Simulation summary

Crystal; Space group; System; Theory; Remark; Calculated band gap [eV]
tetragonal Ag1 Cu1 Pd1 Zn1; P4mm; -; optB88-vdW; doubtful: it relaxed to a cell whose proportions differ from the given one's by over 8%; 0.00
monoclinic Hf3 O8 Ti1; C2/m; -2.4% biaxial strain in the (001) plane; HSE06; -; 4.35